Computed values

C2H4 adsorbed on the clean α-Al2O3(0001) surface (molecular adsorption, coverage 0.73 nm⁻²) was studied in r2SCAN+rVV10, where its energy cost of deforming the surface to its adsorbed geometry equals 0.19 eV, its adsorbate deformation energy equals 0.01 eV, its interaction energy (E_int) of the distorted fragments, adsorbate and surface equals -1.11 eV, its E_ads,nl (nonlocal dispersion part of the adsorption energy) equals -0.18 eV, its change in zero-point energy upon adsorption equals 0.06 eV and its harmonic wavenumber of the highest-frequency adsorbate mode equals 3227 1/cm.
Within r2SCAN+rVV10, C2H6 adsorbate on Si–CH3-functionalized α-cristobalite SiO2(101) (Si–CH3: 4.9 nm⁻²) (molecular adsorption, coverage 0.61 nm⁻²) is found to have an energy cost of deforming the surface to its adsorbed geometry of 0.01 eV, an adsorbate deformation energy of 0.00 eV, an interaction energy (E_int) of the distorted fragments, adsorbate and surface of -0.20 eV and an E_ads,nl (nonlocal dispersion part of the adsorption energy) of -0.15 eV.
NH3/Si(100)-(2×1)-F (one F bonded to each dimer atom) (molecular adsorption, coverage 0.85 nm⁻²) was studied in r2SCAN+rVV10, where its energy cost of deforming the surface to its adsorbed geometry equals 0.05 eV, its adsorbate deformation energy equals 0.00 eV, its interaction energy (E_int) of the distorted fragments, adsorbate and surface equals -0.65 eV, its E_ads,nl (nonlocal dispersion part of the adsorption energy) equals -0.12 eV, its change in zero-point energy upon adsorption equals 0.09 eV and its harmonic wavenumber of the highest-frequency adsorbate mode equals 3590 1/cm.
Within r2SCAN+rVV10, atomic N adsorbed on fluorinated monoclinic HfO2(-111), with 18.3 F per nm² (θ = 0.76 nm⁻²) (remark: the surface is metastable, as it has a lower form; a bond of the surface opens) is found to have an energy cost of deforming the surface to its adsorbed geometry of 2.81 eV, an interaction energy (E_int) of the distorted fragments, adsorbate and surface of -3.42 eV, an E_ads,nl (nonlocal dispersion part of the adsorption energy) of 0.04 eV, a change in zero-point energy upon adsorption of 0.11 eV and a harmonic wavenumber of the highest-frequency adsorbate mode of 1147 1/cm.
Within r2SCAN+rVV10, Mo(NtBu)2(NMe2)2 adsorbed on TiN(111), with a full layer of O in the places of the next N, and H on one O in three (molecular adsorption, coverage 0.62 nm⁻²) (remark: an idealized termination; at best metastable, as a reacted form is lower in r2SCAN+rVV10) is found to have an energy cost of deforming the surface to its adsorbed geometry of 0.01 eV, an adsorbate deformation energy of 0.04 eV, an interaction energy (E_int) of the distorted fragments, adsorbate and surface of -1.05 eV and an E_ads,nl (nonlocal dispersion part of the adsorption energy) of -0.75 eV.
Within r2SCAN+rVV10, HfCl4 adsorbed on β-Si3N4(0001) with 6.0 Cl and 6.0 NH per nm² (coverage 0.67 per nm², intact) is found to have an energy cost of deforming the surface to its adsorbed geometry of 0.00 eV, an adsorbate deformation energy of 0.00 eV, an interaction energy (E_int) of the distorted fragments, adsorbate and surface of -0.33 eV, an E_ads,nl (nonlocal dispersion part of the adsorption energy) of -0.26 eV, a change in zero-point energy upon adsorption of 0.01 eV and a harmonic wavenumber of the highest-frequency adsorbate mode of 398 1/cm.